Simulation summary

Calculations on the manganese cobalt gallium germanide Mn₃Co₆Ga₂Ge [P-3m1] (uniaxial strain ε = -4.5% along [11-20]) with GGA-PBE yield an a-axis lattice constant of 4.070 angstrom, a c-axis lattice parameter of 9.990 angstrom, a calculated density of 8.781 g cm⁻³, a mean distance to the closest neighbouring atom of 2.426 angstrom, a d_min(Ge–first shell) of 2.421 angstrom and a first-shell Ge bond distance (max.) of 2.498 angstrom.
Calculations on the manganese iron tantalum oxide Mn₂FeTa₂O₈ [C2/c] with PBE+U yield an a-axis lattice constant of 19.37 angstrom, a lattice constant b of 6.139 angstrom, a c-axis lattice parameter of 5.307 angstrom and a lattice parameter β (conventional cell) of 90.40 deg.
With GGA-PBE, we obtain for AuAg8In2Sb [Amm2] (-0.8% biaxial strain in the (001) plane) an a-axis lattice constant of 4.152 angstrom, a lattice constant b of 6.106 angstrom, a c-axis lattice parameter of 18.36 angstrom, a calculated density of 10.07 g cm⁻³, a mean distance to the closest neighbouring atom of 2.943 angstrom and a d_min(Sb–first shell) of 2.982 angstrom.
With r²SCAN, we obtain for Hf3ZrO8 [Cmmm] (at 5 GPa) an a-axis lattice constant of 7.097 angstrom, a lattice constant b of 10.04 angstrom, a c-axis lattice parameter of 3.549 angstrom, a calculated density of 9.915 g cm⁻³, a mean distance to the closest neighbouring atom of 2.168 angstrom and a d_min(Zr–first shell) of 2.182 angstrom.
With PBE+U, we obtain for Li₂Cr₃SbO₈ [R-3m] an a-axis lattice constant of 6.009 angstrom and a c-axis lattice parameter of 14.95 angstrom.
With r²SCAN, we obtain for rock-salt LaSb an a-axis lattice constant of 6.561 angstrom, a calculated density of 6.131 g cm⁻³, a mean distance to the closest neighbouring atom of 3.280 angstrom, a d_min(La–first shell) of 3.280 angstrom and a first-shell La bond distance (max.) of 3.280 angstrom. Experimentally, LaSb (Fm-3m) has a = 6.488 Å (NaCl type).
With GGA-PBEsol, we obtain for Si₃Ge₃N₈ [Pm] an a-axis lattice constant of 7.844 angstrom, a lattice constant b of 3.006 angstrom, a c-axis lattice parameter of 7.872 angstrom, a calculated density of 4.264 g cm⁻³, a mean distance to the closest neighbouring atom of 1.769 angstrom and a lattice parameter β (conventional cell) of 119.6 deg.
Calculations on 2H delafossite CuInO₂ with GGA-PBEsol yield an a-axis lattice constant of 3.298 angstrom, a c-axis lattice parameter of 11.51 angstrom, a calculated density of 6.444 g cm⁻³ and a mean distance to the closest neighbouring atom of 1.911 angstrom.